DFT results

We ran RPBE//r2SCAN+rVV10 on the reaction Pb (adatom) + Sb (top layer) → Pb (top layer) + Sb (adatom) (incorporation of an adatom) on clean Si(001)-(2×1) with a top layer of Sb (slab model with a 2.36 nm² lateral cell) (remark: not checked against measurements; includes a rearrangement of the surface) and found that its incorporation energy ΔE (exothermic negative) is 0.78 eV.

We ran r2SCAN+rVV10 on the reaction N (adatom) + Si (top layer) → N (top layer) + Si (adatom) (incorporation of an adatom) on clean Si(001)-(2×1) under −3.0% biaxial strain (slab model with a 2.22 nm² lateral cell) (remark: not checked against measurements) and found that its incorporation energy ΔE (exothermic negative) is -0.94 eV.

We ran HSE06-D3(BJ)//r2SCAN+rVV10 on the reaction Mg (adatom) + Al (top layer) → Mg (top layer) + Al (adatom) (incorporation of an adatom) on clean AlAs(110) (1.36 nm² cell) (remark: not checked against measurements) and found that its incorporation energy ΔE (exothermic negative) is -0.29 eV.

When the reaction Te (adatom) + P (top layer) → Te (top layer) + P (adatom) (incorporation of an adatom) on clean InP(110) (1.47 nm² cell) is calculated with RPBE//r2SCAN+rVV10 (remark: not checked against measurements), the incorporation energy ΔE (exothermic negative) is 0.16 eV.